Computed values

## BaClBr (Pnma)
PBEsol results
average volume per atom: 32.3 Å^3/atom

## Cu4In (I4/m)
r²SCAN results
average volume per atom: 13.4 Å^3/atom

## CrGe (chromium monogermanide) (P2<sub>1</sub>3)
LDA results
average volume per atom: 12.6 Å^3/atom

## InAl<sub>3</sub>Sb<sub>2</sub>As<sub>2</sub> (Cm), -0.8% isotropic strain within the (010) plane
r²SCAN results
average volume per atom: 27.1 Å^3/atom

## TaNiSi (F-43m), at a pressure of 5 GPa
LAK results
average volume per atom: 14.9 Å^3/atom

## In<sub>3</sub>Ga<sub>2</sub>P<sub>3</sub>As<sub>2</sub> (Imm2), +2% isotropic strain within the (001) plane
HISS results
average volume per atom: 24.5 Å^3/atom

## Cs<sub>2</sub>MoOBr<sub>5</sub> (I4mm), +3% isotropic strain within the (001) plane
r²SCAN results
average volume per atom: 35.8 Å^3/atom

## Li<sub>4</sub>Al<sub>3</sub> (Immm)
PET-OMat-S (machine-learned potential) results
average volume per atom: 16.4 Å^3/atom